Relaxed structures from a DFT study of Cd on Zn's site at the perfect screw dislocation in ZnTe (F-43m)

They can include metastable forms and reference structures, such as a clean host or a free molecule. Learned potentials proposed many of the starting structures, and made any amorphous part.

Carriers that the clean core traps (288 Te and 288 Zn atoms, charge +2), relaxed in r2SCAN:
576
Lattice="22.9788 -21.1906 2.1604 22.2197 21.1906 -2.162 0 0 17.2967" pbc="T T T"
Zn 32.45 11.048 -1.028
Te 14.888 10.082 -0.869
Te 29.931 10.22 -0.796
Zn 14.902 7.432 -0.747
Zn 17.388 10.963 -0.696
Te 17.384 13.61 -0.698
Zn 27.393 14.599 -0.672
Te 19.93 6.579 -0.558
Te 27.438 6.679 -0.577
Te 22.41 10.142 -0.603
Zn 24.903 11.052 -0.63
Te 24.897 13.701 -0.587
Zn 19.873 14.515 -0.581
Zn 22.418 7.495 -0.522
Zn 19.958 3.932 -0.362
Zn 27.446 4.042 -0.391
Te 19.852 17.163 -0.441
Zn 22.331 18.082 -0.397
Te 24.981 3.109 -0.296
Te 22.239 20.726 -0.114
Te 22.624 -0.461 0.067
Zn 17.653 0.377 0.066
Zn 25.081 0.475 0.057
Te 15.21 -0.553 0.154
Te 30.025 -0.415 0.158
Te 6.105 3.156 0.34
Zn 22.713 -3.106 0.352
Te 27.751 -3.936 0.463
Zn 38.773 3.869 0.473
Zn 15.228 -3.172 0.567
Zn 30.263 -3.084 0.581
Zn 8.552 4.101 0.647
Te 36.291 2.94 0.703
Te 8.592 6.723 0.771
Te 32.821 -7.493 0.874
Zn 12.746 -6.675 0.964
Te 12.742 -4.041 0.968
Zn 33.73 7.494 0.988
Te 11.113 10.142 1.032
Te 35.339 -4.041 1.149
Zn 11.122 7.492 1.136
Te 33.718 10.142 1.091
Te 10.225 -7.493 1.246
Zn 35.341 -6.673 1.158
Zn 13.627 10.976 1.262
Te 13.688 2.945 1.418
Te 31.198 6.721 1.355
Zn 28.667 11.094 1.391
Zn 7.661 -3.084 1.54
Zn 31.161 4.101 1.484
Te 16.162 6.532 1.453
Te 18.65 10.09 1.483
Te 26.171 10.193 1.524
Te 28.668 13.74 1.461
Zn 16.122 14.482 1.453
Zn 37.829 -3.176 1.552
Zn 16.171 3.869 1.648
Zn 18.654 7.439 1.58
Zn 26.173 7.548 1.586
Zn 21.142 11 1.555
Te 21.137 13.65 1.579
Zn 23.628 14.56 1.59
Te 5.149 -3.938 1.655
Te 23.687 6.632 1.651
Te 23.6 17.21 1.741
Te 21.241 3.061 1.836
Te 28.712 3.154 1.785
Zn 23.714 3.989 1.842
Te 37.81 -0.558 1.958
Te 7.419 -0.415 1.965
Zn 40.252 0.375 2.048
Zn 2.476 0.474 2.062
Zn 13.814 0.317 2.214
Zn 21.369 0.426 2.2
Te 18.913 -0.507 2.252
Te 26.334 -0.424 2.256
Zn 28.772 0.54 2.265
Te 21.616 -18.131 2.445
Zn 24.088 -17.201 2.44
Zn 9.678 0.695 2.448
Te 23.983 -3.977 2.538
Zn 18.969 -3.151 2.547
Zn 4.838 4.043 2.515
Te 24.063 -14.556 2.631
Zn 26.469 -3.07 2.585
Te 40.082 3.001 2.573
Zn 19.036 -13.749 2.703
Zn 26.547 -13.641 2.698
Zn 21.523 -10.187 2.728
Te 21.519 -7.535 2.703
Zn 24.008 -6.627 2.691
Te 16.494 -4.062 2.719
Te 16.545 -14.659 2.831
Te 19.032 -11.097 2.801
Te 26.547 -10.994 2.759
Te 29.047 -7.448 2.82
Zn 16.504 -6.704 2.831
Te 31.571 -3.922 2.814
Te 9.865 3.253 2.84
Zn 29.042 -10.096 2.894
Zn 14.012 -10.213 3.024
Zn 31.559 -6.58 2.991
Te 34.241 -0.501 3.002
Zn 35.043 3.925 2.977
Te 14.007 -7.569 3.091
Te 34.997 6.576 3.094
Zn 11.497 -3.099 3.162
Zn 34.098 -3.092 3.282
Zn 32.45 11.048 3.296
Te 36.601 -7.571 3.353
Te 11.641 -0.505 3.427
Te 12.391 6.577 3.353
Zn 8.962 -6.581 3.454
Zn 12.433 3.924 3.468
Zn 29.925 7.583 3.542
Te 14.888 10.082 3.455
Te 29.931 10.22 3.528
Te 8.97 -3.923 3.629
Te 32.472 3.252 3.615
Zn 14.902 7.432 3.577
Zn 17.388 10.962 3.629
Te 17.385 13.609 3.626
Te 39.091 -4.068 3.723
Te 27.438 6.679 3.747
Te 22.41 10.143 3.721
Zn 24.903 11.053 3.694
Te 24.897 13.701 3.738
Zn 19.874 14.515 3.743
Zn 27.393 14.599 3.652
Te 19.93 6.579 3.766
Zn 22.418 7.495 3.802
Zn 41.566 -3.154 3.893
Zn 3.867 -3.071 3.857
Te 17.482 3.004 3.872
Zn 27.446 4.042 3.934
Te 19.852 17.163 3.883
Zn 22.331 18.082 3.927
Zn 32.286 0.694 4.006
Te 24.981 3.109 4.028
Zn 19.958 3.932 3.963
Te 41.511 -0.511 4.186
Te 3.728 -0.426 4.187
Zn 36.42 0.311 4.219
Zn 43.965 0.425 4.239
Zn 6.165 0.541 4.184
Te 22.24 20.726 4.211
Te 22.624 -0.461 4.392
Zn 17.653 0.377 4.39
Zn 25.081 0.475 4.381
Te 15.21 -0.553 4.478
Te 30.026 -0.415 4.482
Te 25.353 -18.082 4.578
Zn 20.336 -17.258 4.644
Te 20.235 -4.022 4.72
Zn 22.713 -3.106 4.676
Te 6.105 3.156 4.664
Te 20.31 -14.61 4.841
Zn 22.796 -13.693 4.805
Te 27.751 -3.936 4.787
Zn 38.773 3.869 4.797
Te 27.811 -14.509 4.862
Te 22.79 -11.044 4.885
Zn 25.28 -10.136 4.913
Te 25.277 -7.486 4.867
Zn 20.255 -6.671 4.863
Zn 15.228 -3.172 4.891
Zn 30.264 -3.084 4.905
Zn 15.288 -13.757 5.032
Zn 17.771 -10.224 4.98
Te 17.768 -7.576 4.982
Zn 27.772 -6.589 4.955
Te 36.291 2.94 5.027
Zn 8.552 4.101 4.971
Zn 30.296 -13.607 5.069
Te 30.306 -10.969 5.08
Te 8.592 6.722 5.095
Te 15.273 -11.107 5.155
Te 32.821 -7.493 5.198
Zn 32.823 -10.143 5.312
Zn 12.746 -6.675 5.288
Te 12.742 -4.041 5.293
Zn 33.73 7.493 5.312
Te 11.113 10.142 5.356
Te 33.718 10.142 5.415
Zn 35.341 -6.672 5.482
Te 35.339 -4.04 5.473
Zn 11.122 7.492 5.46
Te 10.225 -7.493 5.57
Zn 13.627 10.976 5.586
Te 13.688 2.945 5.742
Te 31.199 6.721 5.68
Zn 28.667 11.094 5.715
Zn 31.161 4.101 5.807
Te 16.161 6.532 5.777
Te 18.65 10.09 5.807
Te 26.171 10.193 5.848
Te 28.668 13.74 5.785
Zn 16.122 14.482 5.777
Zn 37.829 -3.176 5.876
Zn 7.661 -3.084 5.865
Zn 18.654 7.439 5.904
Zn 26.173 7.548 5.91
Zn 21.142 11.001 5.879
Te 21.137 13.65 5.903
Zn 23.627 14.56 5.915
Te 5.149 -3.938 5.979
Zn 16.171 3.869 5.972
Te 23.687 6.632 5.976
Te 28.713 3.154 6.109
Te 23.599 17.21 6.066
Te 21.241 3.061 6.16
Zn 23.714 3.989 6.167
Te 37.811 -0.559 6.282
Te 7.419 -0.415 6.289
Zn 40.253 0.374 6.372
Zn 2.476 0.474 6.387
Zn 13.814 0.317 6.538
Zn 21.369 0.426 6.524
Te 18.913 -0.507 6.576
Te 26.334 -0.424 6.58
Zn 28.772 0.54 6.589
Te 21.616 -18.131 6.77
Zn 24.088 -17.201 6.764
Zn 9.678 0.695 6.772
Zn 4.838 4.043 6.84
Te 23.983 -3.977 6.862
Zn 18.969 -3.151 6.872
Zn 26.469 -3.07 6.91
Te 40.081 3 6.897
Te 24.063 -14.556 6.955
Zn 19.036 -13.749 7.027
Zn 26.547 -13.641 7.023
Te 21.519 -7.535 7.027
Zn 24.008 -6.627 7.015
Te 16.494 -4.061 7.043
Te 19.032 -11.097 7.125
Te 26.547 -10.994 7.083
Zn 21.523 -10.187 7.052
Te 29.047 -7.448 7.145
Te 31.572 -3.922 7.138
Te 16.545 -14.659 7.156
Zn 29.042 -10.096 7.218
Zn 16.504 -6.704 7.156
Te 9.865 3.253 7.164
Zn 14.012 -10.213 7.348
Zn 31.559 -6.58 7.315
Te 34.242 -0.501 7.328
Zn 35.043 3.924 7.301
Te 14.007 -7.569 7.415
Te 34.997 6.576 7.418
Zn 11.497 -3.099 7.486
Zn 34.098 -3.091 7.607
Zn 32.45 11.048 7.62
Te 36.602 -7.571 7.677
Te 12.391 6.577 7.678
Zn 8.962 -6.581 7.778
Te 11.641 -0.505 7.751
Zn 12.433 3.924 7.792
Te 14.888 10.082 7.779
Te 32.472 3.252 7.939
Zn 14.902 7.432 7.901
Zn 29.925 7.583 7.866
Te 29.931 10.22 7.852
Te 39.092 -4.068 8.046
Te 8.97 -3.923 7.953
Te 22.41 10.143 8.046
Zn 17.388 10.963 7.953
Zn 24.903 11.053 8.018
Te 17.384 13.609 7.95
Zn 27.393 14.599 7.976
Te 19.93 6.579 8.09
Te 27.438 6.679 8.071
Zn 22.418 7.495 8.126
Te 24.897 13.701 8.062
Zn 19.873 14.515 8.067
Zn 41.567 -3.155 8.217
Zn 3.866 -3.071 8.181
Te 17.482 3.004 8.196
Te 19.852 17.163 8.208
Zn 32.287 0.695 8.333
Zn 19.958 3.932 8.287
Zn 27.447 4.042 8.258
Zn 22.331 18.082 8.252
Te 24.981 3.109 8.352
Te 41.51 -0.512 8.51
Te 3.728 -0.426 8.511
Zn 36.421 0.308 8.545
Zn 6.165 0.541 8.508
Te 22.239 20.726 8.535
Zn 43.964 0.424 8.562
Te 22.624 -0.461 8.716
Zn 17.653 0.377 8.714
Zn 25.081 0.475 8.706
Te 15.21 -0.553 8.802
Te 30.026 -0.415 8.806
Te 25.353 -18.082 8.903
Zn 20.335 -17.258 8.968
Te 20.235 -4.022 9.045
Zn 22.713 -3.106 9
Te 6.105 3.156 8.988
Zn 22.796 -13.693 9.129
Te 27.751 -3.936 9.111
Zn 38.773 3.869 9.122
Te 20.31 -14.61 9.165
Te 27.811 -14.509 9.186
Te 22.79 -11.044 9.209
Zn 25.28 -10.135 9.237
Te 25.277 -7.486 9.191
Zn 20.255 -6.671 9.187
Zn 15.228 -3.172 9.215
Zn 30.264 -3.084 9.229
Zn 17.771 -10.224 9.304
Te 17.768 -7.575 9.306
Zn 27.772 -6.589 9.279
Zn 8.552 4.101 9.295
Zn 15.288 -13.756 9.356
Zn 30.296 -13.607 9.393
Te 30.306 -10.969 9.404
Te 36.291 2.939 9.352
Te 8.592 6.723 9.42
Te 15.273 -11.107 9.479
Te 32.821 -7.493 9.522
Zn 32.823 -10.144 9.636
Zn 12.746 -6.675 9.612
Te 12.742 -4.041 9.617
Zn 33.73 7.493 9.635
Te 11.113 10.142 9.68
Te 33.718 10.142 9.739
Zn 35.341 -6.674 9.806
Te 35.341 -4.042 9.796
Zn 11.122 7.492 9.784
Te 10.225 -7.493 9.894
Zn 13.627 10.976 9.91
Te 31.198 6.721 10.004
Zn 28.667 11.094 10.039
Te 13.688 2.945 10.066
Zn 31.162 4.101 10.131
Te 16.162 6.532 10.101
Te 18.65 10.09 10.131
Te 28.668 13.74 10.109
Zn 16.122 14.482 10.102
Zn 37.831 -3.176 10.199
Zn 7.661 -3.084 10.189
Zn 18.654 7.439 10.228
Zn 26.173 7.548 10.234
Te 26.171 10.193 10.172
Zn 21.142 11.001 10.203
Te 21.137 13.65 10.227
Zn 23.627 14.56 10.239
Te 5.148 -3.938 10.303
Zn 16.171 3.869 10.296
Te 23.687 6.632 10.3
Te 28.713 3.154 10.434
Te 23.599 17.21 10.39
Te 21.241 3.061 10.485
Zn 23.714 3.989 10.491
Te 37.809 -0.56 10.61
Te 7.419 -0.415 10.613
Zn 40.25 0.374 10.695
Zn 2.475 0.474 10.711
Zn 21.369 0.426 10.848
Te 18.913 -0.506 10.9
Te 26.335 -0.424 10.904
Zn 13.814 0.317 10.862
Zn 28.773 0.54 10.914
Te 21.616 -18.131 11.094
Zn 24.088 -17.201 11.089
Zn 9.678 0.695 11.096
Te 23.983 -3.976 11.186
Zn 18.969 -3.151 11.196
Zn 26.469 -3.069 11.234
Te 40.082 3 11.221
Zn 4.838 4.043 11.164
Te 24.063 -14.556 11.28
Zn 26.547 -13.64 11.347
Zn 24.008 -6.627 11.339
Zn 19.036 -13.748 11.351
Te 19.033 -11.096 11.449
Te 26.547 -10.994 11.407
Zn 21.523 -10.186 11.376
Te 21.519 -7.535 11.351
Te 16.494 -4.061 11.367
Te 16.545 -14.659 11.48
Zn 29.042 -10.095 11.542
Te 29.047 -7.448 11.469
Zn 16.504 -6.704 11.48
Te 31.572 -3.922 11.462
Te 9.865 3.253 11.488
Zn 31.559 -6.58 11.639
Te 34.24 -0.502 11.65
Zn 35.043 3.927 11.623
Zn 14.012 -10.213 11.672
Te 14.007 -7.569 11.74
Te 34.996 6.578 11.742
Zn 11.497 -3.099 11.81
Zn 34.1 -3.093 11.93
Zn 32.45 11.048 11.944
Te 36.602 -7.571 12.002
Te 12.391 6.577 12.002
Zn 8.962 -6.581 12.102
Te 11.641 -0.505 12.075
Zn 12.433 3.924 12.116
Te 14.889 10.082 12.103
Zn 14.902 7.432 12.225
Zn 29.925 7.583 12.19
Te 29.931 10.22 12.177
Te 8.97 -3.923 12.277
Te 32.474 3.254 12.264
Zn 17.388 10.962 12.277
Zn 24.903 11.053 12.343
Te 17.385 13.609 12.275
Zn 27.393 14.599 12.3
Te 39.091 -4.068 12.371
Te 19.93 6.579 12.415
Te 27.438 6.679 12.395
Te 22.41 10.143 12.37
Te 24.897 13.701 12.386
Zn 19.874 14.515 12.391
Zn 41.566 -3.154 12.542
Zn 3.866 -3.071 12.506
Te 17.482 3.004 12.521
Zn 22.418 7.495 12.45
Te 19.852 17.163 12.532
Zn 19.958 3.932 12.611
Zn 27.446 4.042 12.581
Zn 22.331 18.082 12.576
Zn 32.287 0.697 12.653
Te 24.981 3.109 12.676
Te 41.51 -0.511 12.834
Te 3.728 -0.426 12.835
Zn 6.165 0.541 12.832
Zn 36.41 0.32 12.874
Zn 43.965 0.425 12.888
Te 22.239 20.726 12.859
Te 22.624 -0.461 13.04
Zn 17.653 0.377 13.038
Zn 25.081 0.475 13.029
Te 15.21 -0.553 13.127
Te 30.027 -0.415 13.131
Te 25.353 -18.082 13.227
Zn 20.336 -17.258 13.292
Zn 22.713 -3.106 13.325
Te 6.105 3.156 13.312
Te 20.235 -4.022 13.369
Te 27.751 -3.936 13.435
Zn 38.776 3.871 13.445
Te 20.31 -14.61 13.489
Te 27.811 -14.509 13.51
Zn 22.796 -13.693 13.454
Te 22.79 -11.044 13.533
Te 25.277 -7.485 13.515
Zn 20.255 -6.671 13.512
Zn 15.228 -3.172 13.539
Zn 17.771 -10.224 13.628
Zn 25.281 -10.135 13.561
Te 17.768 -7.575 13.63
Zn 27.772 -6.589 13.603
Zn 30.264 -3.083 13.553
Zn 8.552 4.101 13.619
Zn 15.289 -13.756 13.679
Zn 30.296 -13.607 13.717
Te 30.306 -10.969 13.728
Te 36.291 2.946 13.676
Te 8.592 6.723 13.744
Te 15.273 -11.106 13.803
Te 32.821 -7.493 13.847
Zn 12.746 -6.675 13.936
Te 12.742 -4.041 13.941
Zn 32.824 -10.143 13.96
Zn 33.73 7.493 13.96
Te 11.113 10.142 14.004
Zn 35.341 -6.673 14.13
Te 35.339 -4.041 14.122
Zn 11.122 7.492 14.109
Te 33.717 10.142 14.064
Te 10.225 -7.493 14.218
Zn 13.627 10.976 14.234
Te 31.198 6.721 14.328
Te 13.688 2.945 14.39
Te 16.162 6.532 14.426
Zn 28.667 11.094 14.363
Te 28.668 13.74 14.434
Zn 16.122 14.482 14.425
Zn 37.829 -3.175 14.524
Zn 7.661 -3.084 14.513
Zn 31.161 4.101 14.456
Te 18.65 10.09 14.456
Te 26.171 10.193 14.496
Zn 21.142 11 14.527
Te 5.149 -3.938 14.627
Zn 16.171 3.869 14.62
Te 23.687 6.632 14.624
Zn 18.654 7.439 14.553
Zn 26.173 7.548 14.558
Te 21.137 13.65 14.551
Zn 23.628 14.56 14.563
Te 23.6 17.21 14.714
Te 21.241 3.061 14.809
Te 28.712 3.154 14.758
Zn 23.714 3.989 14.815
Te 37.808 -0.557 14.929
Te 7.419 -0.415 14.937
Zn 40.251 0.374 15.019
Zn 2.476 0.474 15.035
Te 18.913 -0.507 15.224
Te 26.334 -0.424 15.228
Zn 13.814 0.317 15.186
Zn 21.369 0.426 15.173
Zn 28.772 0.54 15.237
Te 21.616 -18.131 15.418
Zn 24.088 -17.2 15.413
Zn 9.678 0.695 15.42
Te 23.983 -3.977 15.51
Zn 18.969 -3.151 15.52
Te 40.081 3 15.546
Zn 4.838 4.043 15.488
Te 24.063 -14.556 15.604
Zn 26.469 -3.069 15.558
Zn 19.037 -13.748 15.675
Zn 26.547 -13.64 15.671
Te 26.547 -10.994 15.731
Zn 21.523 -10.186 15.7
Te 21.519 -7.535 15.675
Zn 24.008 -6.627 15.663
Te 16.494 -4.062 15.691
Te 16.545 -14.658 15.804
Te 19.033 -11.096 15.773
Te 29.047 -7.448 15.793
Zn 16.504 -6.704 15.804
Te 31.571 -3.922 15.787
Te 9.865 3.253 15.812
Zn 29.042 -10.096 15.866
Zn 14.012 -10.213 15.997
Zn 31.559 -6.58 15.964
Te 34.24 -0.502 15.975
Zn 35.041 3.925 15.951
Te 14.007 -7.569 16.064
Zn 11.497 -3.099 16.134
Te 34.996 6.577 16.067
Te 36.601 -7.571 16.326
Zn 34.098 -3.091 16.255
Te 12.391 6.577 16.326
Zn 8.962 -6.581 16.427
Te 11.641 -0.505 16.399
Zn 12.433 3.924 16.44
Zn 29.925 7.583 16.515
Te 8.97 -3.923 16.601
Te 32.471 3.252 16.588
Te 39.091 -4.067 16.695
Zn 3.867 -3.071 16.83
Te 17.482 3.004 16.845
Zn 41.566 -3.154 16.866
Zn 32.286 0.694 16.98
Te 41.51 -0.511 17.159
Te 3.728 -0.426 17.159
Zn 36.417 0.312 17.193
Zn 43.965 0.425 17.211
Zn 6.165 0.541 17.156
Te 25.353 -18.082 17.551
Zn 20.335 -17.258 17.616
Te 20.235 -4.022 17.693
Te 20.31 -14.61 17.814
Te 27.811 -14.509 17.834
Zn 22.796 -13.693 17.778
Te 25.277 -7.486 17.84
Zn 20.255 -6.671 17.836
Te 22.79 -11.044 17.858
Zn 25.28 -10.136 17.885
Zn 27.772 -6.589 17.927
Zn 15.288 -13.757 18.004
Zn 30.296 -13.607 18.041
Zn 17.771 -10.224 17.952
Te 17.768 -7.576 17.954
Te 15.273 -11.107 18.127
Te 30.306 -10.969 18.053
Zn 32.824 -10.143 18.285
